{"compound": "CuCoAl2 (110) surface", "space_group": "P4/mmm", "system": "d_slab = 6.0 Å", "method": "DFT (LDA)", "surface energy [J/m²]": 1.88}